electron-impact fragmentation of P(O)H2 gas into the cation P(O)H⁺ and the atomic anion H⁻ by CCSD(T)//ωB97X-D3(BJ) (remark: not checked against measurements) → thermochemical threshold E_th(0 K) 11.63 eV
Pb–Cl bond cleavage on electron attachment to gas-phase PbCl giving Cl⁻ and neutral Pb by B2GP-PLYP-D3(BJ)//ωB97X-D3(BJ) (remark: not checked against measurements; an atom's spin-orbit lowering may be too small) → thermochemical threshold E_th(0 K) -0.22 eV
gas-phase dissociative ionization e⁻ + MeOCH2CH2OMe → CH3OCH2CH2OCH2 + H⁺ + 2 e⁻, parent molecule: 1,2-dimethoxyethane by ωB97M-V//ωB97X-D3(BJ) → thermochemical threshold E_th(0 K) 17.51 eV
gas-phase ion-pair formation e⁻ + InMe3(OMe2) → InMe2(OMe2)⁺ + CH3⁻ + e⁻ by PBE0-D3(BJ)//ωB97X-D3(BJ) (remark: not checked against measurements) → thermochemical threshold E_th(0 K) 7.80 eV
formation of the NH2⁺/GaF2⁻ ion pair in electron collisions with free GaF2(NH2) molecules by ωB97M-V//ωB97X-D3(BJ) (remark: not checked against measurements) → thermochemical threshold E_th(0 K) 11.87 eV
gas-phase dissociative ionization e⁻ + BMe(NMe3) → B(NMe3) + CH3⁺ + 2 e⁻ by B2GP-PLYP-D3(BJ)//ωB97X-D3(BJ) (remark: not checked against measurements) → thermochemical threshold E_th(0 K) 13.25 eV
the gas-phase ion-pair formation e⁻ + HfH(NMe2)2 → Hf(NMe2)2⁺ + H⁻ + e⁻ by ωB97M-V//ωB97X-D3(BJ) (remark: not checked against measurements) → thermochemical threshold E_th(0 K) 8.05 eV
gas-phase dissociative electron attachment e⁻ + Mo(NtBu)2Br → Mo(NtBu)2 + Br⁻ by PBE0-D3(BJ)//ωB97X-D3(BJ) (remark: not checked against measurements; a ground state's spin is unsure) → thermochemical threshold E_th(0 K) 0.91 eV
the gas-phase dissociative ionization e⁻ + SiH3Br → SiH2Br⁺ + H + 2 e⁻ by PBE0-D3(BJ)//ωB97X-D3(BJ) (remark: not checked against measurements) → thermochemical threshold E_th(0 K) 11.53 eV
gas-phase ion-pair formation e⁻ + GeMe(NH2) → GeMe⁺ + NH2⁻ + e⁻ by ωB97M-V//ωB97X-D3(BJ) (remark: not checked against measurements) → thermochemical threshold E_th(0 K) 9.99 eV
gas-phase dissociative electron attachment e⁻ + Si(NMe2)2(NEtMe) → Si(NMe2)(NEtMe) + NMe2⁻ by B2GP-PLYP-D3(BJ)//ωB97X-D3(BJ) (remark: not checked against measurements) → thermochemical threshold E_th(0 K) 1.55 eV
gas-phase ion-pair formation e⁻ + InMe(iBu) → InMe⁻ + iBu⁺ (rearranged) + e⁻ by PBE0-D3(BJ)//ωB97X-D3(BJ) (remark: not checked against measurements) → thermochemical threshold E_th(0 K) 7.18 eV
the gas-phase dissociative electron attachment e⁻ + Ta(NtBu)Cl3 → TaCl3⁻ + NtBu by B2GP-PLYP-D3(BJ)//ωB97X-D3(BJ) (remark: not checked against measurements; a ground state's spin is unsure) → thermochemical threshold E_th(0 K) 5.41 eV
gas-phase dissociative electron attachment e⁻ + GaF3(NHMe2) → GaF2(NHMe2) + F⁻ by B2GP-PLYP-D3(BJ)//ωB97X-D3(BJ) (remark: not checked against measurements) → thermochemical threshold E_th(0 K) 2.37 eV
gas-phase dissociative ionization e⁻ + GeHMe2 → GeHMe + CH3⁺ + 2 e⁻ by r2SCAN-D4//ωB97X-D3(BJ) (remark: not checked against measurements) → thermochemical threshold E_th(0 K) 12.28 eV
gas-phase dissociative ionization e⁻ + nBu → CH3CH2CH2CH + H⁺ + 2 e⁻, parent molecule: butyl radical by PBE0-D3(BJ)//ωB97X-D3(BJ) (remark: not checked against measurements; a ground state's spin is unsure) → thermochemical threshold E_th(0 K) 18.12 eV
gas-phase electron-impact dissociative ionization e + Pt(CO)2 → Pt(CO)⁺ + CO + 2e by CCSD(T)//ωB97X-D3(BJ) (remark: not checked against measurements) → thermochemical threshold E_th(0 K) 11.29 eV
dissociative electron attachment to gas-phase BiF5 yielding F⁻ and BiF4 by r2SCAN-D4//ωB97X-D3(BJ) (remark: not checked against measurements) → thermochemical threshold E_th(0 K) -0.76 eV
gas-phase dissociative ionization e⁻ + n-C3F7OCF=CF2 → CF3CFCF2OCFCF2⁺ (rearranged) + F + 2 e⁻, parent molecule: perfluoro(propyl vinyl ether) by r2SCAN-D4//ωB97X-D3(BJ) (remark: a ground state's spin is unsure) → thermochemical threshold E_th(0 K) 13.88 eV
e + CrO2Br2 → O + CrOBr2+ + 2e (dissociative ionization, gas phase) by B2GP-PLYP-D3(BJ)//ωB97X-D3(BJ) (remark: not checked against measurements; the double hybrid and the other functionals disagree) → thermochemical threshold E_th(0 K) 16.64 eV
gas-phase dissociative ionization e⁻ + IrMeCl → IrCl + CH3⁺ + 2 e⁻ by CCSD(T)//ωB97X-D3(BJ) (remark: not checked against measurements; a ground state's spin is unsure) → thermochemical threshold E_th(0 K) 12.49 eV
the gas-phase dissociative electron attachment e⁻ + SiClBr2I → SiClBrI + Br⁻ by r2SCAN-D4//ωB97X-D3(BJ) (remark: not checked against measurements) → thermochemical threshold E_th(0 K) 0.31 eV
the gas-phase dissociative ionization e⁻ + SiH2ClI → SiH2Cl⁺ + I + 2 e⁻ by PBE0-D3(BJ)//ωB97X-D3(BJ) (remark: not checked against measurements) → thermochemical threshold E_th(0 K) 11.11 eV
dissociative electron capture by gaseous RuCl3 to give RuCl2⁻ and atomic chlorine by PBE0-D3(BJ)//ωB97X-D3(BJ) (remark: not checked against measurements) → thermochemical threshold E_th(0 K) -0.03 eV
dissociative electron capture by gaseous MoOBr2 to give MoBr2⁻ and atomic oxygen by ωB97M-V//ωB97X-D3(BJ) (remark: not checked against measurements) → thermochemical threshold E_th(0 K) 3.91 eV
gas-phase dissociative electron attachment e⁻ + AlMe2(NH2) → AlMe2⁻ + NH2 by B2GP-PLYP-D3(BJ)//ωB97X-D3(BJ) (remark: not checked against measurements) → thermochemical threshold E_th(0 K) 3.85 eV
electron-impact fragmentation of ZnHF gas into the cation ZnF⁺ and the atomic anion H⁻ by PBE0-D3(BJ)//ωB97X-D3(BJ) (remark: not checked against measurements) → thermochemical threshold E_th(0 K) 12.23 eV
electron-induced dipolar dissociation of gaseous Te(SH)2 into Te(SH)⁺ and SH⁻ by PBE0-D3(BJ)//ωB97X-D3(BJ) (remark: not checked against measurements; a ground state's spin is unsure) → thermochemical threshold E_th(0 K) 8.52 eV
the gas-phase dissociative ionization e⁻ + Cu(acac)(CNMe) → Cu(CNMe)⁺ + acac + 2 e⁻, CNMe: methyl isocyanide, acac: acetylacetonato by B2GP-PLYP-D3(BJ)//ωB97X-D3(BJ) (remark: not checked against measurements) → thermochemical threshold E_th(0 K) 10.10 eV
the gas-phase dissociative ionization e⁻ + TiF3(NMe2) → TiF2(NMe2)⁺ + F + 2 e⁻ by PBE0-D3(BJ)//ωB97X-D3(BJ) (remark: not checked against measurements) → thermochemical threshold E_th(0 K) 13.19 eV
formation of the H2O⁺/TaF5⁻ ion pair in electron collisions with free TaF5(OH2) molecules by r2SCAN-D4//ωB97X-D3(BJ) (remark: not checked against measurements) → thermochemical threshold E_th(0 K) 12.21 eV
ion-pair dissociation of gaseous AgH into Ag⁺ and H⁻ by electron impact by CCSD(T)//ωB97X-D3(BJ) (remark: not checked against measurements) → thermochemical threshold E_th(0 K) 9.13 eV